Simulation summary

| Formula | Symmetry | Method | Relative energy vs. the P-42c polymorph [meV/atom] |
|---|---|---|---|
| AlPS4 | I222, No. 23 | PET-MAD-S 1.6+D3(BJ) (machine-learned potential) | 8.08 |